Compound	Symmetry	Case	Theory	Remark	Result	experiment
tetragonal CaTiO₂S	P4/mmm	-	DFT-PBE	-	elastic constant C33 163.1 GPa; elastic constant C44 43.31 GPa; Poisson's ratio (Hill average) 0.248; longitudinal speed of sound in a polycrystal 8.002 km/s; transverse speed of sound in a polycrystal 4.634 km/s; elastic Debye temperature 620.7 K	-
SrVP2	I4/mmm	-	DFT-PBEsol	-	elastic constant C33 153.7 GPa; elastic constant C44 53.21 GPa	-
tetragonal Hf₂GeSiO₈	I-4	-	DFT-PBEsol	-	elastic constant C33 356.3 GPa; elastic constant C44 83.65 GPa; Poisson's ratio (Hill average) 0.315; longitudinal speed of sound in a polycrystal 6.850 km/s; transverse speed of sound in a polycrystal 3.559 km/s; elastic Debye temperature 552.3 K	-
In3AlN4	P3m1	-	DFT-PBE	-	elastic constant C33 255.9 GPa; elastic constant C44 51.91 GPa; Poisson's ratio (Hill average) 0.305; Vickers hardness (empirical estimate) 9.082 GPa; longitudinal speed of sound in a polycrystal 5.958 km/s; transverse speed of sound in a polycrystal 3.155 km/s	-
tetragonal In₅N₃As₂	I-4m2	-	DFT-PBEsol	-	elastic constant C33 100.0 GPa; elastic constant C44 33.90 GPa; Poisson's ratio (Hill average) 0.358; Vickers hardness (empirical estimate) 4.069 GPa; longitudinal speed of sound in a polycrystal 4.416 km/s; transverse speed of sound in a polycrystal 2.076 km/s	-
tetragonal IrZrP₂	P4/nmm	-	DFT-r2SCAN	-	elastic constant C33 271.1 GPa; elastic constant C44 75.95 GPa; Poisson's ratio (Hill average) 0.326	-
tetragonal ordered Ge₀.₂₅Si₀.₇₅	P-4m2	-	revTPSS	-	elastic constant C33 145.9 GPa; elastic constant C44 71.44 GPa; Poisson's ratio (Hill average) 0.224; Vickers hardness (empirical estimate) 8.935 GPa; longitudinal speed of sound in a polycrystal 7.287 km/s; transverse speed of sound in a polycrystal 4.346 km/s	-
tetragonal ScAsO₄ (scandium arsenate)	I-4	-	DFT-PBE	-	elastic constant C33 30.30 GPa; elastic constant C44 5.04 GPa; transverse speed of sound in a polycrystal 1.914 km/s; elastic Debye temperature 222.1 K	-
Ba3Sn2O7	I4/mmm	-	DFT-PBE	-	elastic constant C33 195.2 GPa; elastic constant C44 53.71 GPa; Poisson's ratio (Hill average) 0.261; longitudinal speed of sound in a polycrystal 5.368 km/s; transverse speed of sound in a polycrystal 3.052 km/s; elastic Debye temperature 401.6 K	-
tetragonal LuBiGa₂O₆	P4/mmm	-	DFT-PBEsol	-	elastic constant C33 336.7 GPa; elastic constant C44 95.42 GPa; Poisson's ratio (Hill average) 0.284; longitudinal speed of sound in a polycrystal 5.963 km/s; transverse speed of sound in a polycrystal 3.275 km/s; elastic Debye temperature 487.4 K	-
Pb2CdCl6	P3m1	-	rev-vdW-DF2	-	elastic constant C33 19.41 GPa; elastic constant C44 7.97 GPa	-
rhombohedral CdPbSe₂	R-3m	-	DFT (LDA)	-	elastic constant C33 94.93 GPa; elastic constant C44 39.06 GPa; Poisson's ratio (Hill average) 0.313; longitudinal speed of sound in a polycrystal 3.683 km/s; transverse speed of sound in a polycrystal 1.920 km/s; elastic Debye temperature 219.4 K	-
trigonal ordered SnS₀.₅Se₁.₅	P3m1	-	PBE+D3(BJ)	-	elastic constant C33 31.31 GPa; elastic constant C44 10.97 GPa	-
wurtzite ZnO	P63mc	-	DFT (LDA)	-	elastic constant C33 233.0 GPa; elastic constant C44 35.56 GPa; Poisson's ratio (Hill average) 0.383; longitudinal speed of sound in a polycrystal 6.008 km/s; transverse speed of sound in a polycrystal 2.621 km/s; elastic Debye temperature 390.2 K	C33 = 209.5 GPa (hexagonal), C44 = 42.5 GPa (hexagonal, single crystal, 293 K), Poisson's ratio = 0.351 (ceramic, 298 K, 0.5% porosity), longitudinal speed of sound = 6400 m/s (hexagonal, point group 6mm, single crystal, extensional mode), transverse speed of sound = 2945 m/s (wurtzite), Debye temperature = 419 K (298 K, from elastic constants, sound velocities)
trigonal Cu₂InGaO₄	P-3m1	-	DFT-r2SCAN	-	elastic constant C33 426.5 GPa; elastic constant C44 22.72 GPa; Poisson's ratio (Hill average) 0.363; longitudinal speed of sound in a polycrystal 5.831 km/s; transverse speed of sound in a polycrystal 2.700 km/s; elastic Debye temperature 391.9 K	-
TiNbB4	P6/mmm	-	DFT-PBEsol	-	elastic constant C33 477.5 GPa; elastic constant C44 264.6 GPa; Poisson's ratio (Hill average) 0.157; longitudinal speed of sound in a polycrystal 10.32 km/s; transverse speed of sound in a polycrystal 6.584 km/s; elastic Debye temperature 1047 K	-
TiMoS4	P-6m2	-	GFN1-xTB (tight binding)	doubtful: it relaxed to a cell whose proportions differ from the given one's by over 8%	elastic constant C33 81.52 GPa; elastic constant C44 3.41 GPa; Poisson's ratio (Hill average) 0.349	-
tetragonal Hf₂SnSiO₈	I-4m2	-	DFT-PBEsol	-	elastic constant C33 446.3 GPa; elastic constant C44 54.55 GPa; Poisson's ratio (Hill average) 0.354; longitudinal speed of sound in a polycrystal 6.411 km/s; transverse speed of sound in a polycrystal 3.047 km/s; elastic Debye temperature 447.8 K	-
tetragonal InGaAl₂Sb₄	P-4m2	-	DFT-PBE	-	elastic constant C33 69.22 GPa; elastic constant C44 32.71 GPa; Poisson's ratio (Hill average) 0.256; Vickers hardness (empirical estimate) 3.952 GPa; longitudinal speed of sound in a polycrystal 4.092 km/s; transverse speed of sound in a polycrystal 2.342 km/s	-
Cs2TiF6	P-3m1	on the lattice of Tl2TiF6	DFT-PBE	-	elastic constant C33 44.77 GPa; elastic constant C44 17.46 GPa; Poisson's ratio (Hill average) 0.326; longitudinal speed of sound in a polycrystal 3.617 km/s; transverse speed of sound in a polycrystal 1.839 km/s; elastic Debye temperature 236.4 K	-
hexagonal LiCaGa	P-6m2	-	DFT-PBEsol	-	elastic constant C33 35.07 GPa; elastic constant C44 9.87 GPa; Poisson's ratio (Hill average) 0.294; longitudinal speed of sound in a polycrystal 4.009 km/s; transverse speed of sound in a polycrystal 2.166 km/s; elastic Debye temperature 255.2 K	-
rhombohedral boron nitride	-	-	rev-vdW-DF2	-	elastic constant C33 36.26 GPa; elastic constant C44 6.38 GPa	-
trigonal HfSSe	P3m1	-	DFT (LDA)	-	elastic constant C33 54.90 GPa; elastic constant C44 15.32 GPa	-
tetragonal MgPbO₂	P4mm	-	r2SCAN+rVV10	-	elastic constant C33 11.52 GPa; elastic constant C44 2.28 GPa	-